First-principles data

At the DFT (PBE) level, LaSc2In2N5 (R3m) (on the lattice of YSc2In2N5) shows an electron effective mass of 0.66 m_e.